{"compound": "ThFeC", "space_group": "No. 131", "method": "r2SCAN", "largest atom-resolved magnetic moment [μ_B]": 2.10, "volume magnetization μ0M [T]": 0.00, "Fermi-level spin polarization magnitude [%]": 0.00, "energy change from FM to the most stable non-FM ordering [meV per magnetic atom]": -171.2}
{"compound": "TcMnB2", "space_group": "No. 109", "method": "r2SCAN", "largest atom-resolved magnetic moment [μ_B]": 2.67, "volume magnetization μ0M [T]": 0.00, "Fermi-level spin polarization magnitude [%]": 0.00, "energy change from FM to the most stable non-FM ordering [meV per magnetic atom]": -40}
{"compound": "Sr3CuVN3", "space_group": "P-3", "method": "HSE06", "largest atom-resolved magnetic moment [μ_B]": 0.12, "volume magnetization μ0M [T]": 0.02}
{"compound": "Ti7O9N2", "space_group": "No. 12", "method": "r2SCAN", "largest atom-resolved magnetic moment [μ_B]": 0.48, "volume magnetization μ0M [T]": 0.00, "Fermi-level spin polarization magnitude [%]": 0.00, "energy change from FM to the most stable non-FM ordering [meV per magnetic atom]": -24}
{"compound": "ScZrVB6", "space_group": "No. 187", "method": "r2SCAN", "largest atom-resolved magnetic moment [μ_B]": 0.63, "volume magnetization μ0M [T]": 0.00, "Fermi-level spin polarization magnitude [%]": 0.00, "energy change from FM to the most stable non-FM ordering [meV per magnetic atom]": -8}
{"compound": "Ca3Pr3Th2Zn4", "space_group": "P4/mmm", "method": "r2SCAN", "remark": "4f moments left out", "largest atom-resolved magnetic moment [μ_B]": 0.23, "volume magnetization μ0M [T]": 0.00, "Fermi-level spin polarization magnitude [%]": 0.00, "energy change from FM to the most stable non-FM ordering [meV per magnetic atom]": -14.5}
{"compound": "Cr2SnO4", "space_group": "R-3m", "method": "r²SCAN+U", "largest atom-resolved magnetic moment [μ_B]": 2.48, "volume magnetization μ0M [T]": 0.00, "energy change from FM to the most stable non-FM ordering [meV per magnetic atom]": -32}
{"compound": "MgNiMnF6", "space_group": "No. 14", "method": "r²SCAN+U", "largest atom-resolved magnetic moment [μ_B]": 4.25, "volume magnetization μ0M [T]": 0.00, "energy change from FM to the most stable non-FM ordering [meV per magnetic atom]": -14}